Simulation summary

Compound & Symmetry & System & Theory & Lattice thermal conductivity within one 100 nm grain (a) [W/(m K)] & Lattice thermal conductivity within one 100 nm grain (b) [W/(m K)] & Lattice thermal conductivity within one 100 nm grain (c) [W/(m K)] \\
\hline
KCuHfSe2S & Cmcm & at 300 K & r²SCAN & 2.5 & 0.44 & 2.5 \\
V2Si2O7 & P-1 & at a temperature of 600 K & r2SCAN+U & 3.3 & 3.3 & 3.1 \\
MgPt3O6 & Cmmm & at 600 K & r²SCAN & 7.5 & 6.3 & 10 \\
Ni2V2O7 & P21/c & at a temperature of 300 K & r2SCAN+U & 4.6 & 5.0 & 4.6 \\
DyMoO4F & P21/c & at a temperature of 600 K & r²SCAN & 1.3 & 1.2 & 1.5 \\
Th2N2S & P-3m1 & at 300 K & r²SCAN & 11 & 11 & 3.8 \\
ZrSnSeS3 & Pmn21 & at a temperature of 300 K & r2SCAN+rVV10 & 3.5 & 2.0 & 0.56 \\
Si2BP & I-42d & at a temperature of 300 K & r²SCAN & 44 & 44 & 37 \\